formula & space group & case & theory & frequency below which heat is carried in 100 nm grains (50%) [cm-1] & frequency below which heat is carried in 100 nm grains (90%) [cm-1] \\
\hline
Mn2AlCr3Se8 & R-3m & at 600 K & r²SCAN & 59 & 128 \\
Ba4Te3Se & Cmmm & at 300 K & r²SCAN+rVV10 & 52 & 86 \\